Task: estimate the r2SCAN result for tetragonal Rh3Ga (I4/mmm, no. 139).
Answer: atomic volume 13.8 Å³ per atom

Task: estimate the PBEsol result for monoclinic Sn3Ge2Si7 (Cm, no. 8) ([001] axis strained uniaxially by -1.2%).
Answer: atomic volume 23.5 Å³ per atom

Task: estimate the HSE06 result for tetragonal Na3NiO2 (P4_2/mnm, no. 136) (spins antiparallel between neighbouring (001) planes) (remark: doubtful).
Answer: computed minimum direct band gap 3.251 eV

Task: estimate the r2SCAN result for trigonal TaMo2Si2C5 (P3m1, no. 156).
Answer: lattice parameter a 3.160 Å, lattice constant c 13.88 Å, density 6.768 g/cm³ and average nearest-neighbour interatomic distance 1.957 Å

Q: What does r2SCAN give for tetragonal Y2Zn2Tl (P4/mbm, no. 127)?
A: The computed VBM–CBM gap is 0.00 eV.

Q: What does BEEF-vdW give for Hg2Pb4SeTe5 (P3m1)?
A: The computed VBM–CBM gap is 0.00 eV.

Q: What does MS-B86bl give for CaCdPH (R-3m) (on the lattice of CaZnPH)?
A: The conduction-band effective mass is 0.51 m₀.

Q: What does PBEsol give for tetragonal Fe2Ni9Pb (P4/mmm, no. 123)?
A: The softest optical mode frequency at q = 0 (negative if unstable) is 79.75 1/cm.

Q: What does r²SCAN+D3(BJ) give for monoclinic C12H8AgN5S3 (C2, no. 5)?
A: The ΔH_f is 0.14 eV per atom.

Task: estimate the PBE0 result for tetragonal PbGeAs2 (I-42d, no. 122) (at 1 GPa) (remark: doubtful: the run may have ended in a false, metastable or unconverged electronic or spin state).
Answer: computed VBM–CBM gap 0.27 eV

Task: estimate the HSE06 result for monoclinic SrAuO2 (C2/m, no. 12) (uniaxial strain ∥ [010]: -1.5%, transverse dimensions constant).
Answer: computed minimum direct band gap 3.017 eV, energy difference ΔE with respect to the unstrained lattice 2.230 meV/atom and applied uniaxial stress (σ > 0 for tension) -2.736 GPa

Task: estimate the HSE06+D3 result for α-N (Pa-3, no. 205).
Answer: average nearest-neighbour interatomic distance 1.102 Å, min. N–1NN distance 1.102 Å and longest N–X distance (X = first-shell neighbor) 1.102 Å